Calculations on hexagonal MoCoGaC (P6$_3$mc) with r²SCAN+rVV10 yield a relative energy E$_{rel}$ (reference: P$\bar{3}$m1 structure) of -9.13 meV per atom.

Calculations on Sc2CI2 (R-3m) (started as R-3m) with RPA@r²SCAN yield a relative energy E$_{rel}$ (reference: P$\bar{3}$m1 structure) of -6.30 meV per atom.

With AM05, we obtain for TiCuB (Cmcm) (remark: doubtful: it includes the strain energy of another functional's geometry) a relative energy E$_{rel}$ (reference: P$\bar{3}$m1 structure) of -206.5 meV per atom.

With MACE-MPA-0 (machine-learned potential), we obtain for trigonal Ti$_6$In$_2$O (P$\bar{3}$m1) (started as C2/m) a relative energy E$_{rel}$ (reference: P$\bar{3}$m1 structure) of 0.00 meV per atom.

Calculations on Au3In2 (R-3m) with RPA@r²SCAN yield a relative energy E$_{rel}$ (reference: P$\bar{3}$m1 structure) of 80.33 meV per atom.

With r2SCAN meta-GGA, we obtain for Ag3In2 (Fddd) (remark: doubtful) a relative energy E$_{rel}$ (reference: P$\bar{3}$m1 structure) of 53.00 meV per atom.

With HSE06 hybrid DFT, we obtain for Sr3As2 (R-3c) (remark: doubtful: it includes the strain energy of another functional's geometry) a relative energy E$_{rel}$ (reference: P$\bar{3}$m1 structure) of 5.48 meV per atom.